{"formula": "Si(100)-(2×1), with one H on each dimer atom", "case": "reaction Si-H* + Si(NMe2)4 → Si-Si(NMe2)3* + HNMe2 (ligand exchange on a hydrogen-ended surface), 1.18 nm² cell", "xc": "r²SCAN+rVV10", "Δμ⊥ per cell after the step vs. the surface before it (positive outward, any gas product removed) [e Å]": 0.37}
{"formula": "the gas-phase dissociative ionization e⁻ + PH(NEt2)2 → PH(NEt2) + NEt2⁺ (rearranged) + 2 e⁻", "xc": "PBE0-D3(BJ)//ωB97X-D3(BJ)", "remark": "not checked against measurements", "thermochemical onset at 0 K [eV]": 7.81}
{"formula": "wurtzite GaN", "sg": "P63mc", "case": "As-on-N substitution adjacent to a F-on-N substitution (AsN–FN), total magnetic moment 1 μB for q = +1 and 0 μB for q = 0", "xc": "hybrid DFT (HSE06)", "remark": "one charge is never the lowest (negative U); such energies were too low in their lab check", "vertical emission energy for radiative electron capture at charge state +1 [eV]": 0.21, "Franck-Condon photoionization energy for electron release from charge 0 [eV]": 2.21, "vertical emission energy for radiative capture of a hole by the defect in charge state 0 [eV]": 1.00, "vertical optical transition energy for hole ionization at q = +1 [eV]": 3.00}
{"formula": "a single Ru adatom on Ta(110) with Sb in a quarter of its top layer", "xc": "r²SCAN+rVV10", "remark": "not checked against measurements; the adatom is metastable, as it's lower once it enters or rearranges the surface; probably depends on the cell's size; the added element's arrangement is assumed", "activation energy for adatom exchange with a surface atom [eV]": 0.686}
{"formula": "the gas-phase dissociative ionization e⁻ + GaMe2(SMe) → GaMe2 + SMe⁺ (rearranged) + 2 e⁻", "xc": "CCSD(T)//ωB97X-D3(BJ)", "remark": "not checked against measurements", "thermochemical onset at 0 K [eV]": 11.53}
{"formula": "HfO2/Si(001) stack", "case": "Si atom (bonded to 1 O at 1.66 Å, 1 N at 1.73 Å and 2 Si at 2.33 to 2.37 Å; bonded to the added N; 0.6 Å into the Si from the interface) at a Si dangling bond (backed by two Si and one O) with added NH2 (charge 0; 0.4 Å into the amorphous HfO2 from the interface) in a stack", "xc": "hybrid DFT (HSE06)", "remark": "one small model of the interface", "Si IAO charge (ground state) [e]": 0.98}
{"formula": "gas-phase oxidative addition of SiH2Cl2 to Pt(CH3)2(CO) to form Pt(SiH2Cl)(CH3)2Cl(CO)", "xc": "transition-state theory with Eckart tunneling on PW6B95-D3(BJ)//ωB97X-D3(BJ)", "remark": "the same calculation in ωB97M-V missed its lab check on rates; overstated, as the saddle lies below the reactants; may be far slower at low pressure", "log₁₀ of the second-order rate constant (cm³ molecule⁻¹ s⁻¹) in the infinite-pressure limit at 100 °C": -13.3, "log₁₀ of the second-order rate constant (cm³ molecule⁻¹ s⁻¹) in the infinite-pressure limit at 200 °C": -13.8, "log₁₀ of the second-order rate constant (cm³ molecule⁻¹ s⁻¹) in the infinite-pressure limit at 300 °C": -14.1, "log₁₀ of the second-order rate constant (cm³ molecule⁻¹ s⁻¹) in the infinite-pressure limit at 400 °C": -14.3}
{"formula": "WC", "sg": "P-6m2", "case": "Cl trapped at a vacancy of W, Cl next to 5 W and 5 C, host C displaced off the lattice sites", "xc": "DFT (r2SCAN)", "remark": "rough, from a coarse k-mesh", "Ω_rel [Å^3]": 5.7}